DFT results

Crystal & Space group & Theory & Calculated band gap [eV] \\
\hline
orthorhombic TaSbO$_{5}$ & No. 38 & HSE03 & 2.67 \\